Computed values

r2SCAN meta-GGA predicts that LiScGe in P-62m, no. 189 has a density of 3.95 g/cm³, an energy above competing phases of -55 meV/atom, a cohesive energy of 3.90 eV/atom and a states at Fermi level of 0.08 per eV per atom.
r2SCAN meta-GGA predicts that Ba3TeO6 in Cc, no. 9 has a density of 6.35 g/cm³, an energy above competing phases of -140 meV/atom and a cohesive energy of 5.04 eV/atom.
r2SCAN meta-GGA predicts that Ta2MnB2 in P4/mbm, no. 127 has a density of 13.01 g/cm³, an energy above competing phases of 10 meV/atom, a cohesive energy of 7.00 eV/atom and a states at Fermi level of 0.41 per eV per atom.
r2SCAN meta-GGA predicts that Ti4SbN4 in I4/mmm, no. 139 has a density of 5.67 g/cm³, an energy above competing phases of 104 meV/atom, a cohesive energy of 6.11 eV/atom and a states at Fermi level of 0.42 per eV per atom.
r2SCAN meta-GGA predicts that La5Pb2Ge2 in Cmce, no. 64 has a density of 7.27 g/cm³, an energy above competing phases of 36 meV/atom, a cohesive energy of 4.54 eV/atom and a states at Fermi level of 0.42 per eV per atom.
r2SCAN meta-GGA predicts that VBO4 in I-4 has a density of 2.48 g/cm³, an energy above competing phases of 17 meV/atom and a cohesive energy of 6.19 eV/atom.
r2SCAN meta-GGA gives Mg8TiSn7N16 in Pmc21, no. 26 a density of 4.92 g/cm³, an energy above competing phases of 20 meV/atom and a cohesive energy of 4.30 eV/atom.
r2SCAN+rVV10 gives Ru2GeTe in Pmc21, no. 26 a density of 9.89 g/cm³, a cohesive energy of 5.08 eV/atom and a states at Fermi level of 0.19 per eV per atom.
r2SCAN meta-GGA predicts that Ca2GeN2 in P42/mbc, no. 135 has a density of 3.85 g/cm³, an energy above competing phases of -40 meV/atom, a cohesive energy of 4.49 eV/atom and a states at Fermi level of 0.06 per eV per atom.
r2SCAN meta-GGA predicts that CrSi2-type WAl2 in P6222 has a density of 8.66 g/cm³, a cohesive energy of 5.07 eV/atom and a states at Fermi level of 0.726 per eV per atom.
r2SCAN+rVV10 gives AgCuHgSiTe4 in I-4, no. 82 a density of 6.47 g/cm³, an energy above competing phases of 6 meV/atom and a cohesive energy of 2.98 eV/atom.
r2SCAN meta-GGA predicts that Pd4AuO5 in P42/m has a density of 8.98 g/cm³, an energy above competing phases of 54 meV/atom, a cohesive energy of 3.85 eV/atom and a states at Fermi level of 0.17 per eV per atom.
r2SCAN+D4 predicts that Si2Te in Cmcm, no. 63 has a density of 3.91 g/cm³, an energy above competing phases of 56 meV/atom and a states at Fermi level of 0.07 per eV per atom.
r2SCAN+rVV10 gives Sr2ScVO6 in Fm-3m, no. 225 a density of 5.03 g/cm³, an energy above competing phases of 52 meV/atom and a cohesive energy of 6.31 eV/atom.
r2SCAN meta-GGA gives Ag3Au3In in Imm2 a density of 13.52 g/cm³ and a states at Fermi level of 0.26 per eV per atom.
r2SCAN meta-GGA predicts that MgAuSb in F-43m, no. 216 has a density of 8.40 g/cm³, an energy above competing phases of -70 meV/atom, a cohesive energy of 3.03 eV/atom and a states at Fermi level of 0.13 per eV per atom.